* the reaction cyclo[C(CH3)CH(O)CHCHCH]* → (MeCp)* + O* on Ir(100): harmonic transition-state theory on optB88-vdW//rev-vdW-DF2 (remark: the same calculation in rev-vdW-DF2 missed its lab check on barriers) log10 of the forward rate coefficient in s⁻¹ at 200 °C 7.4, log10 of the forward rate coefficient in s⁻¹ at 300 °C 8.4, log10 of the forward rate coefficient in s⁻¹ at 400 °C 9.2, log10 of the reverse reaction rate per site in s⁻¹ at unit coverages and 300 °C 0.5
* reaction Mo(CH2CHCH2)Cp(CO)2* → Mo(cyclo[CCHCHCHCH])(CH2CHCH2)(CO)2* + H* on Mo(321) precovered with 6.6 CO per nm², lateral cell area: 1.67 nm²: harmonic transition-state theory on rev-vdW-DF2 (remark: this method missed its lab check on clean surfaces' barriers; an adsorbate's ring lies on the surface, and has nearly left its metal; the barrier may be far too high, as the path may not begin at the reactant's lowest pose; the barrier may be too low, as DFT didn't follow the whole path; may be too fast, as any rise to the separated fragments isn't counted) log10 of the forward rate coefficient in s⁻¹ at 200 °C -2.7, log10 of the forward rate coefficient in s⁻¹ at 300 °C 0.2, log10 of the forward rate coefficient in s⁻¹ at 400 °C 2.3
* the reaction Al(CH3)2F* → Al(CH3)2* + F* on Al-terminated NiAl(100): harmonic transition-state theory on r²SCAN+rVV10//rev-vdW-DF2 (remark: the same calculation in rev-vdW-DF2 missed its lab check on barriers) log10 of the forward rate coefficient in s⁻¹ at 200 °C 7.6, log10 of the forward rate coefficient in s⁻¹ at 300 °C 8.7, log10 of the forward rate coefficient in s⁻¹ at 400 °C 9.5, log10 of the reverse reaction rate per site in s⁻¹ at unit coverages and 300 °C 6.3, common logarithm of the reaction probability per molecule striking the surface from the gas at 300 °C 0.0
* the reaction SiH(CH3)3* → SiH(CH3)2* + CH3* on Ru(0001) precovered with 9.8 O per nm², 1.02 nm² cell: harmonic transition-state theory on r²SCAN+rVV10//rev-vdW-DF2 (remark: the same calculation in rev-vdW-DF2 missed its lab check on clean surfaces' barriers; the barrier may be too high, as the path starts above the reactants' lowest state; the layer rearranges into a higher form than its reference, and a lower one may exist; DFT didn't follow the whole path; may be too fast, as any rise to the separated fragments isn't counted) log10 of the forward rate coefficient in s⁻¹ at 200 °C -3.8, log10 of the forward rate coefficient in s⁻¹ at 300 °C -1.3, log10 of the forward rate coefficient in s⁻¹ at 400 °C 0.5
* reaction Rh(acac)(cod)* + O* → Rh(acac)* + cyclo[CH(O)CH2CH2CHCHCH2CH2CH]* on Rh(211) precovered with 7.9 O per nm², 1.78 nm² cell, acac: acetylacetonate, cod: 1,5-cyclooctadiene: harmonic transition-state theory on optB88-vdW//rev-vdW-DF2 (remark: the same calculation in rev-vdW-DF2 missed its lab check on clean surfaces' barriers; the surface itself rearranges; the layer rearranges into a higher form than its reference, and a lower one may exist; the barrier may be too high, as the path starts above the reactants' lowest state; the barrier may be too low, as DFT didn't follow the whole path; a lower path may have been missed; DFT didn't follow the whole path; may be too fast, as any rise to the separated fragments isn't counted) log10 k<sub>fwd</sub> (s⁻¹ per site, unit coverages) at 200 °C -20.7, log10 k<sub>fwd</sub> (s⁻¹ per site, unit coverages) at 300 °C -14.7, log10 k<sub>fwd</sub> (s⁻¹ per site, unit coverages) at 400 °C -10.5